Computed values

At the PBEsol on HSE06 geometries level, the C_O-C_O associate in alpha-Al2O3 (charge -1, spin 1/2, about C1 symmetry, nucleus: Al with 3 O at 1.79 to 1.84 Å and 2 C at 1.93 to 1.95 Å, 1.95 Å from the atom with the most spin) (remark: the isotropic part lacks core polarization) shows an isotropic component of the aluminum-27 hyperfine interaction of 22.5 MHz and an axial part b of the aluminum-27 hyperfine interaction (A∥ = A_iso + 2b) of 14.5 MHz.

At the HSE06 level, the Ga_Al-Y_Al associate in wurtzite AlN (#186) (charge +1, spin 1/2, about C1 symmetry, nucleus: Al with 4 N at 1.85 to 1.91 Å, 1.91 Å from the atom with the most spin) (remark: the isotropic part lacks core polarization) shows an isotropic component of the aluminum-27 hyperfine interaction of -26.3 MHz and an axial part b of the aluminum-27 hyperfine interaction (A∥ = A_iso + 2b) of 0.74 MHz.